Simulation summary

Compound & Space group & System & Functional & Remark & Surface energy [J/m²] \\
\hline
(11-20)-oriented trigonal TaAlN2 surface & No. 156 & 7.8 Å film & DFT-HSE06 & doubtful: it includes the strain energy of another functional's geometry & 1.12 \\
(110)-oriented tetragonal Fe4Pt5Ni surface & No. 123 & 7.6 Å film & DFT-PBEsol & - & 2.53 \\
(100)-oriented tetragonal Mg4CuZn surface & No. 97 & 16.4 Å film & DFT-HSE06 & doubtful: it includes the strain energy of another functional's geometry & 0.97 \\
(101)-oriented tetragonal Nb3Si2 surface & No. 127 & 6.2 Å film & DFT-HSE06 & doubtful: it includes the strain energy of another functional's geometry & 2.74 \\